{"compound": "VMo2WS8", "space_group": "Imm2", "system": "(010) biaxial strain, ε = -3.6%", "method": "GFN1-xTB (tight binding)", "remark": "doubtful: it relaxed to a cell whose proportions differ from the given one's by over 8%", "N(E) within ~0.4 eV of EF [states/eV per atom]": 0.355, "E(ε) − E(0) [meV per atom]": 24.44, "half-trace of the in-plane stress tensor (compression negative) [GPa]": -6.971}